crystal  system  method  remark  result
cluster of 4 Mn atoms on freestanding single-layer MoS2 with one S vacancy per 16 top-layer S sites  putative global minimum, unreacted with the surface  rev-vdW-DF2  the same calculation in r2SCAN+rVV10 missed its lab check; each separated part has a vacancy of its own; rests on an intact structure that is metastable against reacting with the surface  energy required to detach a single atom from the cluster onto the bare surface as an isolated adatom -0.58 eV
cluster of 4 indium atoms on the otherwise adsorbate-free (110) face of rutile TiO2  putative global minimum, unreacted with the surface  PBEsol  the same calculation in r2SCAN+rVV10 missed its lab check; a larger cell may hold a lower, longer shape; the program warned about an electronic state; depends on the slab's thickness  energy required to detach a single atom from the cluster onto the bare surface as an isolated adatom -0.62 eV
Fe_4 cluster adsorbed on Ti(0001)  putative global minimum, unreacted with the surface  RPBE  the same calculation in r2SCAN+rVV10 missed its lab check; rests on an intact structure that is metastable against reacting with the surface; the slab's magnetism may be an artefact; its magnetic state differs between methods  energy required to detach a single atom from the cluster onto the bare surface as an isolated adatom 0.22 eV
a 5-atom Co cluster on α-cristobalite SiO2(101) with 4.9 NH2 per nm²  lowest form found, unreacted with the surface  rev-vdW-DF2  the same calculation in r2SCAN+rVV10 missed its lab check; may include a change of the surface itself; rests on an intact structure that is metastable against reacting with the surface; the surface is metastable, as it has a lower form  energy required to detach a single atom from the cluster onto the bare surface as an isolated adatom 1.39 eV; reaction energy for dissociation into adsorbed fragments of 3 and 2 atoms 2.57 eV
supported Mg_4 cluster on bare GaAs(110)  putative global minimum, unreacted with the surface  rev-vdW-DF2  the same calculation in r2SCAN+rVV10 missed its lab check; may include a change of the surface itself; a larger cell may hold a lower, longer shape; the flat form isn't level  energy required to detach a single atom from the cluster onto the bare surface as an isolated adatom -0.20 eV
Pt_6 on β-Si3N4(10-10) (4.5 NH2 nm⁻² and 4.5 NH nm⁻²)  putative global minimum, unreacted with the surface  PBEsol  the same calculation in r2SCAN+rVV10 missed its lab check; an atom lies within the surface; may include a change of the surface itself; a lower flat form between the capping groups may have been missed; rests on an intact structure that is metastable against reacting with the surface; the flat form isn't level  energy required to detach a single atom from the cluster onto the bare surface as an isolated adatom 1.91 eV